Calculated properties

Mo$_3$VSe$_3$Te$_5$ (P3m1), Ga$_\text{Mo}$ (site 2 of 3), 1 out of 9 / optB88-vdW / density of states N(E) averaged over approximately E$_F$ ± 0.4 eV: 0.367 states/eV per atom / near-E$_F$ spin polarization: -3.48 % / total magnetic moment per cell: 2.762 μ_B / largest local magnetic moment (spin contribution): 1.144 μ_B
Y$_8$Si$_3$PTe$_4$ (R$\bar{3}$m) / hybrid DFT (HSE06) / density of states N(E) averaged over approximately E$_F$ ± 0.4 eV: 0.173 states/eV per atom
Hf$_3$Zr$_2$C$_2$N$_3$ (C2/m), Ti$_\text{Zr}$, 1 out of 6 / HSEsol+SOC / density of states N(E) averaged over approximately E$_F$ ± 0.4 eV: 0.194 states/eV per atom
intermetallic TiAl$_3$ (I4/mmm), Ta$_\text{Al}$ (site 5 of 5), dopant: Ta, 4.17% / DFT (PBEsol) / density of states N(E) averaged over approximately E$_F$ ± 0.4 eV: 0.425 states/eV per atom
MoN (molybdenum nitride) (P3m1), Sc$_\text{Mo}$, 1 out of 18 / OFR2 / density of states N(E) averaged over approximately E$_F$ ± 0.4 eV: 0.529 states/eV per atom
BaCo2N2 (I4/mcm) / DFT (PBEsol) / density of states N(E) averaged over approximately E$_F$ ± 0.4 eV: 0.287 states/eV per atom
ordered PtSe$_{1.6}$Te$_{0.4}$ (P$\bar{3}$m1) / WC / density of states N(E) averaged over approximately E$_F$ ± 0.4 eV: 0.318 states/eV per atom
HfSnS$_3$Te (Cm) / r²SCAN+D3(BJ)-ATM / density of states N(E) averaged over approximately E$_F$ ± 0.4 eV: 0.075 states/eV per atom
Sr$_8$In$_2$P (strontium indium phosphide) (P$\bar{1}$) / DFT (r2SCAN) / density of states N(E) averaged over approximately E$_F$ ± 0.4 eV: 0.780 states/eV per atom
intermetallic Cu$_2$Al$_5$ (R$\bar{3}$m), Al$_\text{Cu}^{0}$, 49-atom supercell / r²SCAN+rVV10 / density of states N(E) averaged over approximately E$_F$ ± 0.4 eV: 0.330 states/eV per atom
α-TiAu, Bi$_\text{Au}$, dopant: Bi, 12.5% / hybrid DFT (HSE06) / density of states N(E) averaged over approximately E$_F$ ± 0.4 eV: 0.396 states/eV per atom
Pt7Cu (Fm-3m), Mg substituting for Pt (next to 2 Cu and 10 Pt), 1 in 28 / hybrid DFT (HSE06) / density of states N(E) averaged over approximately E$_F$ ± 0.4 eV: 0.743 states/eV per atom
La$_2$Au$_3$Al$_4$Ge (lanthanum gold aluminum germanide) (C222), Si$_\text{Al}$ (site 3 of 3), 1 out of 12 / r²SCAN+SOC / density of states N(E) averaged over approximately E$_F$ ± 0.4 eV: 0.361 states/eV per atom
intermetallic ZrTiV$_3$Ir (R3m) / optB88-vdW / density of states N(E) averaged over approximately E$_F$ ± 0.4 eV: 0.884 states/eV per atom
La4Te7 (Cmm2), neutral La vacancy, 33-atom cell / DFT (r2SCAN) / density of states N(E) averaged over approximately E$_F$ ± 0.4 eV: 0.286 states/eV per atom
Cr$_2$B (chromium boride) (I4/mcm), Fe$_\text{Cr}$, 1 out of 16 / DFT (r2SCAN) / density of states N(E) averaged over approximately E$_F$ ± 0.4 eV: 0.751 states/eV per atom
intermetallic Y$_5$LuRu$_4$Ni$_2$ (I4/mmm) / hybrid DFT (HSE06) / density of states N(E) averaged over approximately E$_F$ ± 0.4 eV: 0.367 states/eV per atom / ΔE$_{mix}$ vs. P4/mmm Y$_3$Ru$_2$Ni and P4/mmm Lu$_3$Ru$_2$Ni: 0.543 meV per atom
intermetallic HfTaAl$_4$ (F$\bar{4}$3m), Zr$_\text{Hf}$, 1 out of 4 / DFT-LDA / density of states N(E) averaged over approximately E$_F$ ± 0.4 eV: 0.463 states/eV per atom
ordered Ba$_{2.5}$Sr$_{0.5}$Mg$_2$ (P4/mmm), Sn$_\text{Mg}$ (site 1 of 2), 1 out of 16 / DFT (PBEsol) / density of states N(E) averaged over approximately E$_F$ ± 0.4 eV: 1.073 states/eV per atom
Pt3CuAl2 (P4/mmm), Zn substituting for Cu, 1 in 4 / DFT-LDA / density of states N(E) averaged over approximately E$_F$ ± 0.4 eV: 0.311 states/eV per atom
InCuSb (indium copper antimonide) (F$\bar{4}$3m) / DFT-LDA (remark: doubtful) / density of states N(E) averaged over approximately E$_F$ ± 0.4 eV: 0.491 states/eV per atom
intermetallic V$_6$PtNi (Pm$\bar{3}$) / DFT (r2SCAN) / density of states N(E) averaged over approximately E$_F$ ± 0.4 eV: 1.185 states/eV per atom
intermetallic Mg$_{14}$ZnGa (P$\bar{6}$m2), V$_\text{Mg}^{0}$ (next to 12 Mg), 48-atom supercell / HISS (remark: doubtful) / density of states N(E) averaged over approximately E$_F$ ± 0.4 eV: 0.299 states/eV per atom
PdAu (C2/m) / DFT (PBEsol) (remark: doubtful: the average over energy may be far from the value at the Fermi level itself, and can even change the other way) / density of states N(E) averaged over approximately E$_F$ ± 0.4 eV: 0.977 states/eV per atom